| formula | space group | case | theory | remark | result |
|---|---|---|---|---|---|
| C1b MnCoSb | - | substitutional nickel impurity at the cobalt site, 1/8 substitution | PBEsol | doubtful: the average over energy may be far from the value at the Fermi level itself, and can even change the other way | spin polarization near EF 69.17 % |
| Co1 Cu1 | P-6m2 | (11-20) surface, film 7.4 angstroms in thickness | PBEsol | doubtful | spin polarization near EF -71.60 % |
| awaruite (FeNi3) | - | (111) surface, film 4.0 angstroms in thickness | r2SCAN | - | spin polarization near EF -60.39 %; largest atomic spin magnetic moment 3.175 μB |
| Fe1 Mn2 Sn1 | Ama2 | (100) surface, film 6.4 angstroms in thickness | PBE | - | spin polarization near EF -33.53 %; largest atomic spin magnetic moment 3.365 μB |
| Cr1 N1 Nb1 | P4/nmm | (100) surface, film 7.5 angstroms in thickness | vdW-DF-cx | doubtful | spin polarization near EF 17.65 %; largest atomic spin magnetic moment 1.876 μB |
| L21 VCo2Al | - | neutral vanadium-site vacancy, 32-site supercell | r2SCAN+rVV10 | doubtful: the average over energy may be far from the value at the Fermi level itself, and can even change the other way | spin polarization near EF 62.35 % |
| Hf2 N4 Ti1 V1 | P2/m | substitutional bismuth impurity at the vanadium site, 1/4 substitution | PBE | - | spin polarization near EF -3.52 % |
| Fe4 N1 | Pm-3m | - | PBEsol | doubtful | spin polarization near EF -20.70 % |
| Ag1 Ni1 | Pm-3m | (110) surface, film 12.7 angstroms in thickness | PBEsol | doubtful | spin polarization near EF -69.77 % |
| L10 CoPt | P4/mmm | (110) surface, 9.4 Å film | PBE | doubtful | spin polarization near EF -68.39 % |
| Au3 Fe3 Ni2 | P2/m | - | LDA | - | spin polarization near EF -50.90 %; largest atomic spin magnetic moment 2.596 μB |
| Co3 Fe2 Ni3 | P-4m2 | substitutional aluminum impurity at the cobalt site (next to 2 Co, 4 Fe and 6 Ni), 1/12 substitution | PBEsol | doubtful: the average over energy may be far from the value at the Fermi level itself, and can even change the other way | spin polarization near EF -41.19 % |
| Co1 Fe1 | Cmmm | (100) surface, film 7.0 angstroms in thickness | PBEsol | doubtful | spin polarization near EF -80.34 % |
| Ba1 Fe2 O1 S2 | Pmmn | - | PBEsol | doubtful | spin polarization near EF -46.83 % |
| double perovskite Ba2MnMoO6 | - | substitutional rubidium impurity at the barium site, dopant: Rb, 12.5% | r2SCAN | doubtful: the average over energy may be far from the value at the Fermi level itself, and can even change the other way | spin polarization near EF 94.95 % |
| half-Heusler NiMnSb | F-43m | (110) surface, film 10.3 angstroms in thickness | LDA | doubtful: the average over energy may be far from the value at the Fermi level itself, and can even change the other way | spin polarization near EF 62.85 % |
| orthorhombic CoTe2 | - | (001) surface, film 7.8 angstroms in thickness | PBE | - | spin polarization near EF -25.64 % |
| Fe2 N1 Ni1 O1 | I4mm | (110) surface, film 5.9 angstroms in thickness | PBE | - | spin polarization near EF -55.91 %; largest atomic spin magnetic moment 3.365 μB |
| ScTaFe2 | Fm-3m | Al substituting for Fe, 1 in 16 | PBEsol | doubtful | spin polarization near EF 1.69 % |
| Cr1 Pt1 Te2 | P-3m1 | (11-20) surface, film 8.4 angstroms in thickness | PBE | doubtful | spin polarization near EF 14.62 % |
| Al1 Co1 | P-6m2 | (11-20) surface, film 4.1 angstroms in thickness | PBEsol | doubtful | spin polarization near EF -52.13 % |
| L12 PtFe3 | - | (111) surface, film 8.6 angstroms in thickness | PBEsol | - | spin polarization near EF -78.16 %; largest atomic spin magnetic moment 2.917 μB |
| D03 Mn3Si | - | (110) surface, film 7.9 angstroms in thickness | r2SCAN | - | spin polarization near EF -9.60 % |
| Cu1 Ni1 | - | film, in (100) orientation,, film thickness ~8 Å, {111}-oriented with respect to the parent cubic axes, Ag in place of the outermost Cu | PBEsol | - | spin polarization near EF -52.39 % |